First-principles data

Formula & Space group & Case & Functional & Result \\
\hline
Rh & Fm-3m & step along [1-12] on the (110) surface, unreconstructed, one layer high, from the vicinal (5 3 -1) surface with terraces 4.4 Å wide, for the Rh atom with 11 neighbours within 3.20 Å & GGA-PBEsol & displacement u⊥ from the bulk lattice site (normal to the vicinal plane, positive outwards) 0.00 Å; mean bond strain with respect to the bulk crystal -0.5 %; centroid of the occupied d-projected DOS with respect to EF -2.97 eV \\
Co & No. 194 & [-12-10]-oriented step edge, as found on vicinal surfaces inclined toward (0001), on the (10-11) face, (20-23) vicinal slab, no reconstruction, step height 1 layer, terrace width 10.0 Å, short first interlayer spacing on the terrace, second-lowest-energy step-edge termination (PBEsol), minimum coordination number 7 at Co, mean for Co sites of coordination number 9 within 2.92 Å & GGA-PBEsol & displacement u⊥ from the bulk lattice site (normal to the vicinal plane, positive outwards) -0.03 Å; mean bond strain with respect to the bulk crystal -0.7 %; centroid of the occupied d-projected DOS with respect to EF -2.03 eV; local magnetic moment 1.71 Bohr magnetons \\